DFT results

| Crystal | Symmetry | Case | Theory | Result |
|---|---|---|---|---|
| La3IrNi2Sn3 | P31m | neutral Sn vacancy, 27-atom cell | DFT (PBEsol) | DOS within ~0.4 eV of EF 0.588 states/eV per atom |
| InAu2Sb | P4/mmm | - | r2SCAN+SOC | DOS within ~0.4 eV of EF 0.383 states/eV per atom |
| Ag4Sn2Se5 | P-1, no. 2 | - | hybrid DFT (HSE06) | DOS within ~0.4 eV of EF 0.410 states/eV per atom |
| ScFe8Al3 | P3m1, no. 156 | neutral antisite scandium on the aluminum sublattice (next to 3 Al, 12 Fe and 1 Sc), 36-atom cell | DFT (r2SCAN) | DOS within ~0.4 eV of EF 0.675 states/eV per atom; spin polarisation near the Fermi level -31.10 %; net spin magnetisation per cell 52.79 μB; maximum spin magnetic moment on a single atom 2.511 μB |
| AgCu3Zn4 | P4/mmm | Au substituting for Cu (site 3 of 3), 1 in 12 | r2SCAN+D3(BJ)-ATM | DOS within ~0.4 eV of EF 0.242 states/eV per atom |
| Ti2VMo5N4 | Pmm2 | neutral N vacancy (next to 5 Mo and 1 V), 24-atom cell | DFT (r2SCAN) | DOS within ~0.4 eV of EF 0.547 states/eV per atom |
| L10 VRh | - | - | r2SCAN-L | DOS within ~0.4 eV of EF 1.106 states/eV per atom |
| Ni6In2SnSb | P2, no. 3 | indium-site lead (site 2 of 2), 1 in 6 | rev-vdW-DF2 | DOS within ~0.4 eV of EF 0.602 states/eV per atom |
| TaMoCo5Pt | Amm2, no. 38 | tantalum-site zirconium, 25% Zr | AM05 | DOS within ~0.4 eV of EF 0.950 states/eV per atom; spin polarisation near the Fermi level -6.85 %; net spin magnetisation per cell 5.449 μB; maximum spin magnetic moment on a single atom 0.379 μB |
| TiTaCo3Cu | R3m, no. 160 | - | DFT (r2SCAN) | DOS within ~0.4 eV of EF 1.225 states/eV per atom |
| Pt2CuAl | P4/mmm, no. 123 | platinum-site manganese, 1 in 16 | DFT (r2SCAN) | DOS within ~0.4 eV of EF 0.238 states/eV per atom; spin polarisation near the Fermi level -17.62 %; net spin magnetisation per cell 4.253 μB; maximum spin magnetic moment on a single atom 3.986 μB |
| Zr4TiNbN6 | P3m1, no. 156 | neutral vacancy on the nitrogen sublattice (site 5 of 6), 48-atom cell | DFT (r2SCAN) | DOS within ~0.4 eV of EF 0.365 states/eV per atom |